Ca3YSe4 (space group No. 65) by r²SCAN+rVV10 => elastic stiffness C44 30.7 GPa, elastic stiffness C55 65.0 GPa, elastic stiffness C66 30.7 GPa
CeAsO3 (space group No. 11) by r²SCAN+U => elastic stiffness C44 10.9 GPa, elastic stiffness C55 58.5 GPa, elastic stiffness C66 42.8 GPa, elastic stiffness C15 12.3 GPa, elastic stiffness C25 6.5 GPa, elastic stiffness C35 13.0 GPa